Calculated properties

H substituting for O at the 180° domain wall on (100) in ferroelectric orthorhombic (Pca2_1) Hf₀.₅Zr₀.₅O₂, with the tetragonal pattern reversed and the polar layers in register, cations ordered in planes that alternate along c, charge +1, defect at (0.25, 0.75, 0.25) of the non-polar parent's cell, 3-fold O site, one defect per 51 Å² of wall / r²SCAN+rVV10 / distance from H to its nearest bonded neighbour at the lowest-energy domain-wall site: 2.05 Å / H Bader charge at the energetically favored wall site: -0.63 e / shortest bond length of H in the energetically favoured domain: 2.08 Å / Bader atomic charge of H in the domain where it is most stable: -0.65 e